Calculated properties

[r²SCAN+rVV10] WS2 (space group P6_3/mmc, hexagonal), 2H polytype, [2-1-10] uniaxial tension, all other stress components zero: transverse strain (perpendicular to the load and to [0001], at 1% tensile strain) = -0.2 %, transverse strain (perpendicular to the load and to [0001], at 2.5% tensile strain) = -0.6 %, transverse strain (perpendicular to the load and to [0001], at 5% tensile strain) = -1.2 %, transverse strain (perpendicular to the load and to [0001], at 7.5% tensile strain) = -1.9 %, transverse strain (perpendicular to the load and to [0001], at 10% tensile strain) = -2.7 %, transverse strain (perpendicular to the load and to [0001], at 12.5% tensile strain) = -3.6 %
[LAK on r²SCAN geometries] F-43m CdTe host with chlorine incorporated at 1.56% of the tellurium lattice positions (2.3×10²⁰ cm⁻³), ordered neutral dopants, r2SCAN+rVV10 lattice parameters of the pristine host, spin-orbit coupling neglected (remark: not checked against measurements): calculated band gap of the undoped host = 1.410 eV
[r²SCAN ΔSCF on r²SCAN+rVV10 geometries] a-Ta2O5 (4.7 OH/nm²), Hf atom (in C4H12HfN2; bonded to 2 N, and to 3 O of the surface) of the adsorbed product of the step O-H* + O-Hf(NMe2)3* → (O)2Hf(NMe2)2* + HNMe2 (earlier: Hf(NMe2)4 binds at O-H and loses NMe2 as HNMe2), adsorption density 0.79 nm⁻² (remark: not checked against measurements; one small patch, and a learned potential made the glass; the surface is metastable, as it has a lower form; the product may have lower forms; less sure for a transition metal in a compound): core-level Hf 4f7/2 binding-energy shift (relative to Hf bonded to 4 N in gaseous Hf(NMe2)4) = 0.31 eV, initial-state part of the Hf 4f7/2 shift (relative to Hf bonded to 4 N in gaseous Hf(NMe2)4) = 1.07 eV, final-state (screening) part of the Hf 4f7/2 shift (relative to Hf bonded to 4 N in gaseous Hf(NMe2)4) = -0.76 eV
[DD-PBE0] amorphous Ga2O3 with one O atom replaced by Cl, site average (remark: a learned potential made the glass; not checked against measurements): Fermi level, counted upwards from the conduction band minimum, at which the ion takes two electrons and parts into a neutral O vacancy and a distant ion (charge +1) = -0.92 eV